formula  case  method  remark  TS distance between the B and Ge atoms that become bonded [Å]  TS distance between the H and Si atoms that become bonded [Å]  transition-state interatomic distance of the B–H bond broken in the reaction [Å]  lower-bound estimate of the transition structure's imaginary frequency [cm-1]
clean 2×1 surface of pseudomorphic Si₀.₅Ge₀.₅(001) with the Si in-plane lattice parameter (in-plane strain −2.0%)  reaction BH3(g) → BH2* + H* (dissociative adsorption; BH2 goes to the Ge atom and H to the Si atom) at the two atoms of one dimer (bare Si and bare Ge), periodic surface cell, 2.36 nm²  r²SCAN+rVV10  one random arrangement of the alloy  2.01  1.52  1.93  331